Calculated properties

compound & symmetry & functional & remark & energy relative to the composition-weighted average of Sc$_{3}$RhZn$_{2}$ and La$_{3}$RhZn$_{2}$ in their P4/mmm forms [meV/atom] \\
\hline
La$_{5}$ScRh$_{2}$Zn$_{4}$ & I4mm & WC & doubtful: it includes the strain energy of another functional's geometry & 30.15 \\